Computed values

Compound & Case & Functional & Ground-state q$_{Bader}$(Ru) [e] & q$_{Bader}$(Ru) with the core hole (hole charge included) [e] \\
\hline
Ru(0001), with a quarter layer of O in hcp hollows (2×2) & surface Ru atom (bonded to O and 9 Ru, and to O of the adsorbate; 1.1 Å below the adsorbate-free surface's top heavy atom) beside intact adsorbed Si(nPr)(OMe)3, coverage 0.57 per nm² & r2SCAN on r2SCAN+rVV10 geometries & 0.34 & 0.02 \\